Simulation summary

hybrid DFT (HSE06) gives InGaPAs (#8) a calculated band-gap energy of 1.23 eV.
PBE+U gives Y₂Zn₂MnO₇ (#113) an atomic volume of 13.0 Å³ per atom.
HSE06@PBE gives chalcopyrite MgSiN2 (I-42d) a calculated band-gap energy of 4.79 eV. As measured, MgSiN2 (Pna21) has a band gap of 5.6 eV (X-ray emission and absorption).
PBE0@PBE predicts that PdPtSe₄O₁₀ (#2) (+2.4% axial strain in the [001] direction) has a calculated direct band gap of 3.118 eV.